Computed values

Cu2CdSiSTeSe2 (Cm)
functional: optB86b-vdW
remark: doubtful: it includes the strain energy of another functional's geometry
energy of mixing from Cu2CdSiSTe3 and Cu2CdSiSSe3 in the Cm structure: 4.747 meV/atom